DFT results

r2SCAN run on ScZrAg (Cmcm) finished: resistivity times mean free path along worst axis = 22.1 ×10⁻¹⁶ Ω m²